Within r²SCAN, Ga4Zn3Sr2Si [P-4m2] (ε_biax = -1.6% in the (001) plane) is found to have a lattice constant a of 4.251 Å, a lattice constant c of 10.90 Å, a density of 5.717 g/cm³, a mean distance to the nearest neighbour of 2.695 Å, a shortest distance from Ga to its first shell of neighbours of 2.530 Å and a longest distance from Ga to its first shell of neighbours of 2.580 Å.